Calculated properties

[r2SCAN+rVV10] non-crystalline SnO2, reaction Sn-O + NH3 → Sn-NH2 + H-O of one molecule with one Sn-O bond, pre-reaction complex at one 2.01 Å bond chosen for its low TS energy, attacked Sn coordinated by 6 O, leaving O by 3 Sn at 132° and 138° to that bond (remark: a learned potential made the glass; other bonds change too): Bader atomic charge Q of the attacked tin centre = 2.56 e, net Bader charge on the departing O = -1.25 e, net atomic charge of the molecule's N from Bader analysis = -1.35 e, Bader charge of the transferred hydrogen = 0.48 e
[rev-vdW-DF2 on r2SCAN+rVV10 geometries] amorphous Y2Si2O7, one Ar atom, at one cell's lowest site, centred 2.48 Å from the nearest atom of the undisturbed glass, closest contact Ar to O 2.78 Å (remark: not checked against measurements; a learned potential made the glass): solution energy E_sol (gas-phase reference, negative = bound) = 0.58 eV
[PBEsol on HSE06 geometries] wurtzite aluminum nitride [P63mc], Mg atom occupying an Al lattice site neighboring a Ge atom occupying an Al lattice site, charge +1, spin 1/2, about Cs symmetry, nucleus: Mg with 4 N at 1.99 to 2.20 Å, part of the defect, 2.2 Å from the atom with the most spin (remark: the isotropic part lacks core polarization): ²⁵Mg Fermi contact term a_iso = 3.62 MHz, ²⁵Mg axial hyperfine parameter b (A∥ = a + 2b) = -1.33 MHz
[LAK on r2SCAN geometries] amorphous indium gallium zinc oxide with an atomic ratio of In:Ga:Zn = 1:2:1, Ga atom (bonded to 6 O at 1.92 to 2.16 Å), pristine structure from quench run 8 (remark: such values missed their lab check; a learned potential made the glass): C_Q (e²qQ/h) of ⁷¹Ga = -8.5 MHz
[DD-r2SCAN] IGZO [P2/m], Sn atom occupying an In lattice site neighboring a Li atom occupying a Zn lattice site, ordered cation arrangement, at the In site with 6 O nearest neighbours, mean distance 2.19 Å, net magnetization 1 μB in charge state +1 and 0 μB in charge state 0, metastable structure in charge state +1 (remark: the pair isn't bound at some charges; such values missed their lab check): vertical transition energy for radiative electron capture, initial charge state +1 = 1.89 eV, vertical photoionization energy for hole emission from charge state +1 = 2.19 eV
[DFT-HSE06] O vacancy near the interface of SiO2 on strain-relaxed Si0.25Ge0.75(001), a-SiO2 side, 3.1 Å from interface 1, site with 2 Si nearest neighbors (remark: one site in one model): total spin magnetisation in charge state 0 = 0.00 Bohr magnetons, shortest Si···Si separation across the vacancy, charge state 0 = 2.46 Å
[PBE0-D3(BJ)/SMD//B3LYP-D4] Si etch reaction in which HF2⁻(aq) accompanied by NH4⁺(aq) cleaves the Si-Si bond of the model cluster SiF3-SiH3, explicit solvation by 3 extra waters, 1 molar etchant in preassociated form, associative channel (remark: this method missed its lab check): ΔG‡ at 25 °C (maximum rise in G from the reactants or any prior minimum) = 66.2 kJ mol⁻¹, per-bond log10 TST rate (rate in s⁻¹) for 1 M preassociated etchant at T = 25 °C = 1.2
[DFT-PBEsol] tungsten [Im-3m], random substitution of tungsten by vanadium, 6.0 for every 100 atomic sites of the perfect crystal: shortest V–V distance = 2.69 Å, closest V···W contact = 2.67 Å, shortest W–W distance = 2.67 Å
[DD-PBE0 on r2SCAN geometries] rhodium interstitial in amorphous Y2Si2O7, cell average, taking the minimum-energy configuration from each cell (remark: not checked against measurements; a learned potential made the glass): (3+/2+) CTL above the VBM = 2.37 eV, (2+/+) CTL above the VBM = 3.61 eV, (+/-) CTL above the VBM = 4.75 eV
[rev-vdW-DF2] 5-layer stack of H-MoTe2 in AbA CaC BcB CaC AbA stacking, registry given bottom first, anions in caps (remark: not checked against measurements): site-averaged electrostatic potential difference φ_2 − φ_1 (layers indexed bottom to top) = 65.6 mV, site-averaged electrostatic potential difference φ_3 − φ_2 (layers indexed bottom to top) = 55.6 mV, site-averaged electrostatic potential difference φ_4 − φ_3 (layers indexed bottom to top) = -55.6 mV, site-averaged electrostatic potential difference φ_5 − φ_4 (layers indexed bottom to top) = -65.6 mV
[HSE06 (partly with r2SCAN force constants) + T-matrix and Boltzmann transport] 4H-silicon carbide [P63mc], H atom occupying a C lattice site, 4H structure, H off-center at the quasicubic C site, 1×10²⁰ defects per cm³ in the -1 charge state, ignoring scattering by free carriers (remark: the same calculation in r2SCAN missed its lab check on dopants that give free carriers; the defect's scattering is probably a little low; from a small supercell, whose images affect the defect strongly; rough, as an atom is too loosely held to be harmonic): mean phonon-defect scattering rate at 2 THz (force-constant perturbation only) = 430 ns⁻¹, mean phonon-defect scattering rate at 3 THz (force-constant perturbation only) = 57 ns⁻¹, mean phonon-defect scattering rate at 4 THz (force-constant perturbation only) = 54 ns⁻¹, mean phonon-defect scattering rate at 6 THz (force-constant perturbation only) = 180 ns⁻¹, mean phonon-defect scattering rate at 8 THz (force-constant perturbation only) = 120 ns⁻¹, mean phonon-defect scattering rate at 12 THz (force-constant perturbation only) = 130 ns⁻¹
[HSE06 on r2SCAN geometries] amorphous Ga2O3, H atom (of a hydroxyl; nearest O at 1.015 and 1.60 Å; its O has Ga at 1.88 Å (which has 4 O), Ga at 1.88 Å (5 O)) at interstitial H (charge -1; as a hydroxyl; nearest metals Ga at 2.4 Å, Ga at 2.4 Å, Ga at 2.5 Å, Ga at 3.0 Å and Ga at 3.2 Å) (remark: such values missed their lab check, which had only other elements; a learned potential made the glass; metals trap two of the electrons): ²H quadrupole coupling constant C_Q = 0.159 MHz, EFG asymmetry parameter η = 0.17
[DFT-r2SCAN] diffusion of the Si self-interstitial along the coincidence interface of tetragonal MoSi2(110) with Ta-terminated WC-type TaN(0001), 4:9 surface unit cells, twist angle 0.1°, in-plane strain in TaN of 2.8% and 2.5% (remark: this method missed its lab check; an idealized interface): barrier height for diffusive migration along [-111] = 1.00 eV, in-plane diffusion barrier normal to [-111] = 1.00 eV, minimum migration barrier over directions, relative to the bulk value = 0.58 eV, migration barrier in the easiest direction minus the bulk's, plus the segregation energy = -1.36 eV
[PBEsol (partly with r2SCAN force constants) + T-matrix] zinc-blende GeSi, Cr atom occupying a Ge lattice site, ordered structure, charge state -1, 3 unpaired electrons (remark: not checked against measurements; leaves out scattering by the defect's spin or reorientation; rough, as its electronic state depends on the k-points; the real, disordered material conducts heat much less well): lowest-lying phonon scattering resonance frequency, phase-shift derived, sharp or broad = 0.97 THz
[LAK on r2SCAN geometries] amorphous In-Ga-Zn oxide (In:Ga:Zn = 2:3:1), O atom (bonded to 2 In and 1 Ga; 2.79 Å from the defect) at an O vacancy (charge 0; the missing O was bonded to 2 Ga and 1 Zn; nearest metals Ga at 1.5 Å, Zn at 1.8 Å, In at 2.5 Å, Ga at 3.0 Å and Zn at 3.2 Å) (remark: such values missed their lab check; a learned potential made the glass): ¹⁷O C_Q = 5.92 MHz
[DFT-r2SCAN] amorphous In-Ga-Zn oxide (In:Ga:Zn = 5:1:6), O atom (bonded to 1 In, 1 Ga and 2 Zn; 2.71 Å from the defect) at an O vacancy holding one H (charge +1; as H on metal; the missing O was bonded to 2 In and 2 Zn; nearest metals Zn at 2.0 Å, In at 2.1 Å, In at 2.1 Å, Ga at 3.7 Å and Ga at 3.7 Å) (remark: such values missed their lab check; a learned potential made the glass; includes a lasting rearrangement of the glass): ¹⁷O C_Q = -3.75 MHz, EFG asymmetry parameter η = 0.50
[CCSD(T)//ωB97X-D3(BJ)] gas-phase dissociative electron attachment e⁻ + SnCl2(OiPr) → SnCl(OiPr)⁻ + Cl (remark: not checked against measurements): thermodynamic threshold energy at 0 K = 0.63 eV
[PBEsol on r2SCAN geometries] IrO2 [P42/mnm], V migration by the vacancy mechanism, on Ir's site, paired with a vacancy of Ir (remark: not checked against measurements): solute–vacancy binding energy (positive = attractive) = 1.05 eV
[LAK + Landauer transport] Ta at the [1-10]-tilt Σ11 (332) symmetric grain boundary in fcc Cu, substitutional at Cu site, 0.83 solute atoms/nm² (remark: the same calculation in r2SCAN missed its lab check on pure metals' clean boundaries; may not be converged): excess specific resistance relative to the clean boundary = 0.149 fΩ m², Sharvin-corrected specific resistance = 0.336 fΩ m², 1 − T̄ (T̄ = mean electron transmission probability) = 27.3 %, G/A (Landauer) = 0.8138 ×10¹⁵ S/m²
[r2SCAN+rVV10 on rescaled r2SCAN geometries] Ta [Im-3m], interstitial N, under 1 bar of N2, if no compound forms (remark: the same calculation in r2SCAN missed its lab check on heats of solution; beyond the dilute limit, so only a formal value): log10 of the equilibrium concentration of dissolved N in atoms per host atom at 100 °C = 37.5, log10 of the equilibrium concentration of dissolved N in atoms per host atom at 400 °C = 19.0, log10 of the equilibrium concentration of dissolved N in atoms per host atom at 800 °C = 10.5
[r2SCAN+rVV10] ferroelectric t-PbTiO3(001) (space group P4mm) between O-terminated IrO2(110) electrodes in short circuit, 11 cation planes thick, ending in PbO, rutile IrO2 strained to fit the film, single domain (remark: not checked against measurements): mean bulk cation–anion polar displacement along the out-of-plane direction = 0.41 Å
[DFT-r2SCAN] N vacancy plus S close to the interface between SiO2 and a polar face of GaN, distance from interface 1 1.3 Å, within GaN, (0001) Ga-face in contact with SiO2 (remark: one site in one model; shallow levels aren't counted; the defect moves or rebonds away from this site): stable charge state across the GaN band gap = 1 e
[r2SCAN + Boltzmann transport] LuAlSi [Cmcm] (remark: this method missed its lab check): electron mean free path in the a direction at 295 K, as the ρλ product over the electron-phonon resistivity = 12.1 nm, b-axis electron mean free path at 295 K, ρλ/ρph = 11.8 nm, phonon-limited electron mean free path at 295 K along the c axis, calculated as ρλ divided by the phonon-limited resistivity = 15.4 nm, electron mean free path along [100], weighted by contribution to the current, at 295 K = 13.7 nm, λe along b (current-weighted, T = 295 K) = 12.4 nm, λe along c (current-weighted, T = 295 K) = 17.8 nm
[DD-PBE0 on HSE06 geometries] zinc-blende gallium phosphide [F-43m], O atom occupying a P lattice site neighboring a N atom occupying a P lattice site, charge 0, spin 1/2, about Cs symmetry, nucleus: P with 4 Ga at 2.36 Å, 6.02 Å from the atom with the most spin, mean of 2 alike: net unpaired spin inside the atomic Voronoi polyhedron = 0.015 electrons